Simulation summary

At the r2SCAN+rVV10 with HSE06 band edges level, trigonal La2O3(0001)/cubic Si(111), fit 2 shows a conduction band discontinuity ΔE_c (positive if higher in the film) of 1.90 eV. When the interface of Si with La2O3 is measured, the conduction band offset is 2.3 eV (La2O3's edge is the higher, film, XPS).

At the r2SCAN+rVV10 level, perovskite CaSnO3(001) covered by hexagonal Co(10-11) (remark: this method failed a lab check: work of separation) shows a work of separation (WoS) of 2.03 J/m2.